DFT results

At the BLYP level, the (110) surface of FeCo2NiB2 (Fmm2) (5.4 Å film) shows a WF of 4.1 eV.
At the PET-OMat-S (machine-learned potential) level, a neutral Al_Pd center in B2 PdAl (Pm-3m, #221) (32-atom cell, Al-rich) shows an E_f of 0.1 eV.
At the GGA-PBEsol level, HfVO4 (I-4m2) shows a length of lattice vector a of 3.843 Å, a c-axis length of 9.932 Å, a density ρ of 6.644 g cm⁻³, an average nearest-neighbor distance ⟨d_NN⟩ of 1.946 Å and a Hf–neighbour distance averaged over the 6 closest atoms of 2.054 Å.
According to GGA-PBE, the (110) surface of GaNbO4 (C2/m) (3.6 Å film) has a computed smallest direct gap of 3.505 eV.
According to GGA-PBEsol, the (110) face of Ge2N2O (Cmc21, #36) (9.8 Å film) has an IP of 6.6 eV.
According to GGA-PBEsol, the (110) face of HfZrN2 (P4/mmm, #123) (9.1 Å film) (remark: doubtful: it includes the strain energy of another functional's geometry) has a surface formation energy of 1.7 J m-2.
At the PET-OMAD-S+D3(BJ) (machine-learned potential) level, a two-dimensional (2D) nanosheet of epsilon-indium(II) selenide (2 layers) shows a cleavage energy of 0.5 J m-2.
According to DFT-LDA, a neutral Ti_Ta center in TiTaCo3Al3 (P-4m2, #115) (32-atom cell) (remark: doubtful) has a net μ_spin per cell of 0.030 Bohr magnetons.
At the HSE06 hybrid DFT level, a (010) film of YScInN3 (about 7 Å thick (on the ordered crystal's own axes), with Al for the outermost Y) shows a CBM depth below vacuum of 3.5 eV.
According to GGA-PBEsol, SnSi3 (I-42d, #122) has a D(E) averaged from about 0.4 eV below to about 0.4 eV above E_F of 0.415 states/eV per atom.
At the DFT-LDA level, a neutral Li vacancy in LiPdGa2 (Fm-3m) (32-atom cell, from the pure elements) (remark: doubtful: it includes the strain energy of another functional's geometry) shows an E_f of 0.8 eV.
According to HSE06@PBE, SrAgSeF (P4/nmm, #129) has a computed bandgap of 2.0 eV.
According to r2SCAN meta-GGA, BaCaGe2O6 (P4/mmm) has a computed bandgap of 0.6 eV.
At the MS2 level, Sc2TaNbO8 (C222, #21) (remark: doubtful: it includes the strain energy of another functional's geometry) shows a ΔH_f of -3.3 eV/atom.
According to GGA-PBEsol, the (11-20) surface of Zn2PI (P3m1) (8.1 Å film) has a surface formation energy of 0.3 J m-2.
At the HSE06@PBE level, ilmenite potassium metaantimonate shows a computed bandgap of 4.2 eV.
According to GGA-PBEsol, Al4BSb2As3 (Imm2) has an atomic volume of 23 Å³/atom.
According to GGA-PBEsol, the (0001) face of hexagonal close-packed elemental silver (7.1 Å film) has a WF of 4.6 eV. As measured, Ag (Fm-3m) has a work function of 4.74 eV.
According to revPBE, Mn3Pt (P63/mmc, #194) (remark: doubtful) has a D(E) averaged from about 0.2 eV below to about 0.2 eV above E_F of 0.540 states/eV per atom.
At the r2SCAN meta-GGA level, a Ba_La center in lanthanum yttriate (P-3m1, #164) (1 in 6) shows a computed largest spacing between adjacent energy levels near the Fermi level of 4.046 eV and a computed E_gap (HOMO-LUMO) of 0.000 eV.
At the HSE06 hybrid DFT level, a neutral Nb-on-Y antisite (site 1 of 2) in Y2TaNbO8 (C2) (24-atom cell) shows a computed largest spacing between adjacent energy levels near the Fermi level of 2.873 eV, a computed E_gap (HOMO-LUMO) of 1.316 eV, a net μ_spin per cell of 2 Bohr magnetons and a maximum spin magnetic moment on a single atom of 1.642 Bohr magnetons.
At the MACE-MPA-0 (machine-learned potential) level, the (010) face of ZrTiSi2 (P21/m, #11) (7.4 Å film) shows a surface formation energy of 1.9 J m-2.
At the PET-OMAD-S (machine-learned potential) level, the (110) face of CuIn4 (Ccce, #68) (8.2 Å film) shows a surface formation energy of 0.6 J m-2.
At the HSEsol level, the (100) face of Ga3PAsSb (Imm2, #44) (10.1 Å film) shows a computed bandgap of 1.1 eV.
At the HSE06@PBE level, a sheet of Sn2Ge2SSe3 (Pm) (2 layers) (remark: doubtful) shows an IP of 5.0 eV.
According to r²SCAN+D3(BJ), a two-dimensional (2D) nanosheet of SiH (P-3m1, #164) (2 layers) (remark: doubtful) has an average layer spacing d_avg of 4.964 Å.
At the optB88-vdW level, a neutral Vac_Mo center (site 1 of 2) in NbMo3S8 (P-6m2, #187) (36-atom cell, from the pure elements) (remark: doubtful: it includes the strain energy of another functional's geometry) shows an E_f of 6.4 eV.
According to PW91, a neutral Si-on-C antisite in Si4Ge3C (P-43m) (32-atom cell) has a D(E) averaged from about 0.4 eV below to about 0.4 eV above E_F of 0.057 states/eV per atom.
At the GGA-PBE level, SnSi5Ge10 (Imm2, #44) shows an enthalpy of mixing ΔH_mix from the Amm2 end members Sn3Ge5 and Si3Ge5 of 20.29 meV atom⁻¹.
According to GGA-PBE, B3C6PN2 (P1, #1) (remark: doubtful: it includes the strain energy of another functional's geometry) has a ΔH_f of 0.0 eV/atom.
According to r2SCAN meta-GGA, Pd4Ni2Ge3 (Amm2, #38) has a ΔH_f of -0.4 eV/atom.
According to GGA-PBEsol, NaLiTa2O6 (R3, #146) (remark: doubtful) has a hole effective mass (harmonic mean over directions) of 2.602 m_e.